Simulation summary

We ran r²SCAN+rVV10 on InGeO3 (P-31m) and found that its maximum acousto-optic figure of merit M_2 for longitudinal waves is 17.30 10⁻¹⁵ s³/kg, its highest value of the Brillouin figure n⁷p²/(ρv) is 284.6 10⁻⁹ m² s/kg, its pressure coefficient of the mean refractive index is -5.63 10⁻³ per GPa and its largest stress-optical coefficient is 16.12 per TPa.